Simulation summary

We ran r²SCAN+rVV10 on orthorhombic K3Ga2As2 [Immm] and found that its colour CIELAB (L*) is 60, its colour CIELAB (a*) is 0.00, its colour CIELAB (b*) is 1 and its colour CIELAB (C*) is 1.

When hexagonal LaZn2 [P6_3/mmc] is calculated with r²SCAN, the absorption of a small sphere in water (400 to 700 nm) is 15 μm²/μm³ and the absorption of a small sphere in water (700 to 1350 nm) is 3.3 μm²/μm³.

We ran r²SCAN on hexagonal YZrPd4Al2 [P-6m2] and found that its reflectance (450 nm) is 46 %, its reflectance (550 nm) is 37 %, its reflectance (633 nm) is 43 % and its reflectance (650 nm) is 47 %.

When orthorhombic Y2Pt2Ga [Immm] is calculated with r²SCAN, the unscreened plasma energy of free electrons is 4.37 eV, the least unscreened plasma energy over polarisations is 2.52 eV, the lowest plasmon is 12.80 eV, the plasmonic quality −ε1/ε2 at 633 nm is 0.21, the sunlight absorbed by an opaque piece is 42 % and the daylight through a 10 nm film is 35 %.